{"compound": "YSb3O9", "space_group": "Cmcm", "method": "r2SCAN", "pressure coefficient of the band gap dE_g/dP [meV/GPa]": 47.9, "calculated derivative of the band gap with respect to ln V [eV]": -7.29, "calculated derivative of the smallest direct gap with respect to ln V [eV]": -7.29, "B [GPa]": 152}
{"compound": "Zn3OF4", "space_group": "Cc", "method": "r2SCAN", "pressure coefficient of the band gap dE_g/dP [meV/GPa]": 27.7, "calculated derivative of the band gap with respect to ln V [eV]": -2.77, "calculated derivative of the smallest direct gap with respect to ln V [eV]": -3.08, "B [GPa]": 99.9}
{"compound": "β-vanadium(V) oxide", "space_group": "P2_1/m", "method": "r²SCAN+rVV10", "pressure coefficient of the band gap dE_g/dP [meV/GPa]": -11.5, "calculated derivative of the band gap with respect to ln V [eV]": 0.51, "calculated derivative of the smallest direct gap with respect to ln V [eV]": -0.05, "B [GPa]": 44.1, "expt.": "V2O5 (Pmmn): bulk modulus = 50 GPa"}
{"compound": "GaSF", "space_group": "P3m1", "method": "r²SCAN+rVV10", "pressure coefficient of the band gap dE_g/dP [meV/GPa]": 41.1, "calculated derivative of the band gap with respect to ln V [eV]": -1.42, "calculated derivative of the smallest direct gap with respect to ln V [eV]": -1.91, "B [GPa]": 34.6}
{"compound": "Nb3P6TeO24", "space_group": "R3", "method": "r2SCAN", "pressure coefficient of the band gap dE_g/dP [meV/GPa]": 8.5, "calculated derivative of the band gap with respect to ln V [eV]": -0.41, "calculated derivative of the smallest direct gap with respect to ln V [eV]": -0.31, "B [GPa]": 48.1}
{"compound": "Sr2CuF6", "space_group": "Cmce", "method": "r2SCAN", "pressure coefficient of the band gap dE_g/dP [meV/GPa]": 1.3, "calculated derivative of the band gap with respect to ln V [eV]": -0.09, "calculated derivative of the smallest direct gap with respect to ln V [eV]": -0.24, "volume dependence of the magnetic moment, ∂ln m/∂ln V": 0.04, "B [GPa]": 72.3}
{"compound": "KH4F5", "space_group": "I4_1/a", "method": "r2SCAN", "pressure coefficient of the band gap dE_g/dP [meV/GPa]": 110, "calculated derivative of the band gap with respect to ln V [eV]": -1.54, "calculated derivative of the smallest direct gap with respect to ln V [eV]": -1.54, "B [GPa]": 14.0}
{"compound": "BaSr2MgSi2O8", "space_group": "P-3m1", "method": "r2SCAN", "pressure coefficient of the band gap dE_g/dP [meV/GPa]": 62.7, "calculated derivative of the band gap with respect to ln V [eV]": -6.89, "calculated derivative of the smallest direct gap with respect to ln V [eV]": -6.13, "B [GPa]": 110}
{"compound": "La5GaSe8", "space_group": "I-4", "method": "r²SCAN+rVV10", "pressure coefficient of the band gap dE_g/dP [meV/GPa]": -56.2, "calculated derivative of the band gap with respect to ln V [eV]": 3.54, "calculated derivative of the smallest direct gap with respect to ln V [eV]": 2.41, "B [GPa]": 62.9}
{"compound": "GaAlTeO6", "space_group": "P4_2nm", "method": "r2SCAN", "pressure coefficient of the band gap dE_g/dP [meV/GPa]": 46.5, "calculated derivative of the band gap with respect to ln V [eV]": -10.2, "calculated derivative of the smallest direct gap with respect to ln V [eV]": -10.2, "B [GPa]": 219}
{"compound": "Mg4N2S", "space_group": "Cmcm", "method": "r2SCAN", "pressure coefficient of the band gap dE_g/dP [meV/GPa]": 44.4, "calculated derivative of the band gap with respect to ln V [eV]": -4.58, "calculated derivative of the smallest direct gap with respect to ln V [eV]": -4.63, "B [GPa]": 103}
{"compound": "Ba4Tb2Cd3S10", "space_group": "Cmc21", "method": "r²SCAN+rVV10", "remark": "4f levels left out", "pressure coefficient of the band gap dE_g/dP [meV/GPa]": -69.1, "calculated derivative of the band gap with respect to ln V [eV]": 3.59, "calculated derivative of the smallest direct gap with respect to ln V [eV]": 2.25, "B [GPa]": 52.0}
{"compound": "calciotantite (CaTa4O11)", "method": "r2SCAN", "pressure coefficient of the band gap dE_g/dP [meV/GPa]": 19.7, "calculated derivative of the band gap with respect to ln V [eV]": -3.70, "calculated derivative of the smallest direct gap with respect to ln V [eV]": -3.67, "B [GPa]": 188}
{"compound": "InSbSe", "space_group": "Cm", "method": "r²SCAN+rVV10", "pressure coefficient of the band gap dE_g/dP [meV/GPa]": 28.0, "calculated derivative of the band gap with respect to ln V [eV]": -0.56, "B [GPa]": 19.9}
{"compound": "Ca2Al2O5", "space_group": "Ima2", "method": "r2SCAN", "pressure coefficient of the band gap dE_g/dP [meV/GPa]": 28.6, "calculated derivative of the band gap with respect to ln V [eV]": -4.44, "calculated derivative of the smallest direct gap with respect to ln V [eV]": -4.44, "B [GPa]": 155}
{"compound": "Sr2PdO3", "space_group": "Immm", "method": "r2SCAN", "pressure coefficient of the band gap dE_g/dP [meV/GPa]": 5.3, "calculated derivative of the band gap with respect to ln V [eV]": -0.55, "calculated derivative of the smallest direct gap with respect to ln V [eV]": -1.61, "B [GPa]": 105}
{"compound": "Ba5Ga6H2", "space_group": "P-3c1", "method": "r2SCAN", "pressure coefficient of the band gap dE_g/dP [meV/GPa]": -36.2, "calculated derivative of the band gap with respect to ln V [eV]": 1.09, "calculated derivative of the smallest direct gap with respect to ln V [eV]": 0.64, "B [GPa]": 30.2}
{"compound": "hambergite (Be2(BO3)(OH))", "method": "r2SCAN", "pressure coefficient of the band gap dE_g/dP [meV/GPa]": 79.9, "calculated derivative of the band gap with respect to ln V [eV]": -5.80, "calculated derivative of the smallest direct gap with respect to ln V [eV]": -5.80, "B [GPa]": 72.6}
{"compound": "GdMn3V4O12", "space_group": "R-3", "method": "r²SCAN+U", "pressure coefficient of the band gap dE_g/dP [meV/GPa]": -3.7, "calculated derivative of the band gap with respect to ln V [eV]": 0.80, "calculated derivative of the smallest direct gap with respect to ln V [eV]": 0.68, "volume dependence of the magnetic moment, ∂ln m/∂ln V": 0.17, "B [GPa]": 218}
{"compound": "cobalt pyrovanadate", "space_group": "C2/m", "method": "r²SCAN+U", "pressure coefficient of the band gap dE_g/dP [meV/GPa]": -26.9, "calculated derivative of the band gap with respect to ln V [eV]": 3.06, "calculated derivative of the smallest direct gap with respect to ln V [eV]": 3.38, "volume dependence of the magnetic moment, ∂ln m/∂ln V": 0.05, "B [GPa]": 114}
{"compound": "CsSb(PO4)2", "space_group": "P-3", "method": "r2SCAN", "pressure coefficient of the band gap dE_g/dP [meV/GPa]": 51.4, "calculated derivative of the band gap with respect to ln V [eV]": -1.59, "calculated derivative of the smallest direct gap with respect to ln V [eV]": -1.93, "B [GPa]": 30.9}
{"compound": "Cr4OF11", "space_group": "P1", "method": "r²SCAN+U", "pressure coefficient of the band gap dE_g/dP [meV/GPa]": 0.2, "calculated derivative of the band gap with respect to ln V [eV]": -0.01, "volume dependence of the magnetic moment, ∂ln m/∂ln V": 0.05, "B [GPa]": 45.6}
{"compound": "chalcopyrite-type silver iron sulfide", "method": "r2SCAN", "pressure coefficient of the band gap dE_g/dP [meV/GPa]": -23.3, "calculated derivative of the band gap with respect to ln V [eV]": 1.54, "calculated derivative of the smallest direct gap with respect to ln V [eV]": 1.07, "volume dependence of the magnetic moment, ∂ln m/∂ln V": 0.34, "B [GPa]": 66.1}
{"compound": "In4AsP3", "space_group": "P-43m", "method": "r²SCAN+rVV10", "pressure coefficient of the band gap dE_g/dP [meV/GPa]": 82.6, "calculated derivative of the band gap with respect to ln V [eV]": -5.61, "calculated derivative of the smallest direct gap with respect to ln V [eV]": -5.61, "B [GPa]": 68.0}